{"compound": "gaseous Rh(OMe)2", "system": "name: dimethoxorhodium", "method": "ωB97M-V//ωB97X-D3(BJ)", "change in cation energy upon geometry optimization from the neutral structure (cation rearranges) [eV]": -1.61, "ΔE_relax of the anion (neutral geometry → rearranged minimum) [eV]": -0.73}
{"compound": "gaseous TiCl3(OEt)", "system": "name: trichloro(ethoxo)titanium", "method": "ωB97M-V//ωB97X-D3(BJ)", "remark": "the ion is at best metastable", "energy change on structural relaxation of the cation after vertical ionization [eV]": -0.68}
{"compound": "gaseous GaH2(OMe)", "system": "name: dihydrido(methoxo)gallium", "method": "ωB97M-V//ωB97X-D3(BJ)", "energy change on structural relaxation of the cation after vertical ionization [eV]": -0.76}
{"compound": "gaseous NiCl2(NCMe)", "system": "name: (acetonitrile)dichloronickel", "method": "ωB97M-V//ωB97X-D3(BJ)", "remark": "spin-contaminated", "energy change on structural relaxation of the cation after vertical ionization [eV]": -0.47}
{"compound": "gaseous AlMe2(iBu)", "system": "name: isobutyldimethylaluminium", "method": "ωB97M-V//ωB97X-D3(BJ)", "energy change on structural relaxation of the cation after vertical ionization [eV]": -0.90}
{"compound": "gaseous WF5(SMe)", "system": "name: pentafluoro(methanethiolato)tungsten", "method": "ωB97M-V//ωB97X-D3(BJ)", "energy change on structural relaxation of the cation after vertical ionization [eV]": -0.91, "energy change of the anion on relaxation from the neutral geometry [eV]": -0.50}
{"compound": "gaseous InMe2(vinyl)", "system": "name: dimethyl(vinyl)indium", "method": "ωB97M-V//ωB97X-D3(BJ)", "energy change on structural relaxation of the cation after vertical ionization [eV]": -0.99}
{"compound": "gaseous GeMe2(NH2)", "system": "name: amidodimethylgermanium", "method": "ωB97M-V//ωB97X-D3(BJ)", "energy change on structural relaxation of the cation after vertical ionization [eV]": -1.14, "energy change of the anion on relaxation from the neutral geometry [eV]": -0.68}
{"compound": "gaseous Ir(iPr-amd)(CO)2", "system": "name: dicarbonyl(N,N'-diisopropylacetamidinato)iridium", "method": "ωB97M-V//ωB97X-D3(BJ)", "energy change on structural relaxation of the cation after vertical ionization [eV]": -0.24}
{"compound": "gaseous GeBr3I", "system": "name: tribromoiodogermane", "method": "ωB97M-V//ωB97X-D3(BJ)", "energy change on structural relaxation of the cation after vertical ionization [eV]": -0.46, "energy change of the anion on relaxation from the neutral geometry [eV]": -0.95}
{"compound": "gaseous Cl2", "system": "name: chlorine", "method": "ωB97M-V//ωB97X-D3(BJ)", "energy change on structural relaxation of the cation after vertical ionization [eV]": -0.12, "energy change of the anion on relaxation from the neutral geometry [eV]": -1.79}
{"compound": "gaseous ZnCl(OSiH3)", "system": "name: chloro(siloxo)zinc", "method": "ωB97M-V//ωB97X-D3(BJ)", "energy change on structural relaxation of the cation after vertical ionization [eV]": -0.46, "energy change of the anion on relaxation from the neutral geometry [eV]": -0.88}
{"compound": "gaseous CF3", "system": "name: trifluoromethyl radical", "method": "ωB97M-V//ωB97X-D3(BJ)", "energy change on structural relaxation of the cation after vertical ionization [eV]": -2.11, "energy change of the anion on relaxation from the neutral geometry [eV]": -1.20}
{"compound": "gaseous Hf(SMe)4", "system": "name: tetrakis(methanethiolato)hafnium", "method": "ωB97M-V//ωB97X-D3(BJ)", "energy change on structural relaxation of the cation after vertical ionization [eV]": -0.63, "energy change of the anion on relaxation from the neutral geometry [eV]": -0.55}
{"compound": "gaseous Mo(dmae)", "system": "name: (2-dimethylaminoethoxo)molybdenum", "method": "ωB97M-V//ωB97X-D3(BJ)", "energy change on structural relaxation of the cation after vertical ionization [eV]": -0.39}
{"compound": "gaseous GeCl2(NMe2)", "system": "name: dichloro(dimethylamido)germanium", "method": "ωB97M-V//ωB97X-D3(BJ)", "remark": "spin-contaminated", "energy change on structural relaxation of the cation after vertical ionization [eV]": -0.96}
{"compound": "gaseous Ga(OiPr)2", "system": "name: diisopropoxogallium", "method": "ωB97M-V//ωB97X-D3(BJ)", "energy change on structural relaxation of the cation after vertical ionization [eV]": -1.07, "energy change of the anion on relaxation from the neutral geometry [eV]": -0.81}
{"compound": "gaseous AlMe(AsH3)", "system": "name: (arsine)(methyl)aluminium", "method": "ωB97M-V//ωB97X-D3(BJ)", "energy change on structural relaxation of the cation after vertical ionization [eV]": -0.44}
{"compound": "gaseous PH2Cl", "system": "name: chlorophosphine", "method": "ωB97M-V//ωB97X-D3(BJ)", "energy change on structural relaxation of the cation after vertical ionization [eV]": -0.56}
{"compound": "gaseous SbH(NHMe)2", "system": "name: hydridobis(methylamido)antimony", "method": "ωB97M-V//ωB97X-D3(BJ)", "energy change on structural relaxation of the cation after vertical ionization [eV]": -0.52}
{"compound": "gaseous NiCl2", "system": "name: nickel dichloride", "method": "ωB97M-V//ωB97X-D3(BJ)", "remark": "a ground state's spin is unsure; spin-contaminated", "energy change on structural relaxation of the cation after vertical ionization [eV]": -0.09}
{"compound": "gaseous AlMe3(OH2)", "system": "name: aquatrimethylaluminium", "method": "ωB97M-V//ωB97X-D3(BJ)", "energy change on structural relaxation of the cation after vertical ionization [eV]": -1.06}
{"compound": "gaseous TiCl4(OMe2)", "system": "name: tetrachloro(dimethyl ether)titanium", "method": "ωB97M-V//ωB97X-D3(BJ)", "energy change on structural relaxation of the cation after vertical ionization [eV]": -1.11, "energy change of the anion on relaxation from the neutral geometry [eV]": -0.54}
{"compound": "gaseous Mo(NtBu)2Br", "system": "name: bromobis(tert-butylimido)molybdenum", "method": "ωB97M-V//ωB97X-D3(BJ)", "energy change on structural relaxation of the cation after vertical ionization [eV]": -0.46, "energy change of the anion on relaxation from the neutral geometry [eV]": -0.15}
{"compound": "gaseous HfF(NMe2)3", "system": "name: tris(dimethylamido)fluorohafnium", "method": "ωB97M-V//ωB97X-D3(BJ)", "energy change on structural relaxation of the cation after vertical ionization [eV]": -0.77}
{"compound": "gaseous Ir(NH2)3", "system": "name: triamidoiridium", "method": "ωB97M-V//ωB97X-D3(BJ)", "energy change on structural relaxation of the cation after vertical ionization [eV]": -0.01}
{"compound": "gaseous Si(NMe2)2(OiPr)", "system": "name: bis(dimethylamido)(isopropoxo)silicon", "method": "ωB97M-V//ωB97X-D3(BJ)", "energy change on structural relaxation of the cation after vertical ionization [eV]": -1.64, "energy change of the anion on relaxation from the neutral geometry [eV]": -0.80}
{"compound": "gaseous Ge(NHMe)4", "system": "name: tetrakis(methylamino)germane", "method": "ωB97M-V//ωB97X-D3(BJ)", "energy change on structural relaxation of the cation after vertical ionization [eV]": -0.51}
{"compound": "gaseous InMe2(StBu)", "system": "name: (tert-butanethiolato)dimethylindium", "method": "ωB97M-V//ωB97X-D3(BJ)", "energy change on structural relaxation of the cation after vertical ionization [eV]": -0.55}
{"compound": "gaseous ReO2(NMe2)", "system": "name: (dimethylamido)dioxorhenium", "method": "ωB97M-V//ωB97X-D3(BJ)", "energy change on structural relaxation of the cation after vertical ionization [eV]": -0.06, "energy change of the anion on relaxation from the neutral geometry [eV]": -0.65}
{"compound": "gaseous GaMePh", "system": "name: methyl(phenyl)gallium", "method": "ωB97M-V//ωB97X-D3(BJ)", "energy change on structural relaxation of the cation after vertical ionization [eV]": -1.19, "energy change of the anion on relaxation from the neutral geometry [eV]": -0.43}
{"compound": "gaseous SeCl(NHMe)", "system": "name: chloro(methylamido)selenium", "method": "ωB97M-V//ωB97X-D3(BJ)", "energy change on structural relaxation of the cation after vertical ionization [eV]": -0.50}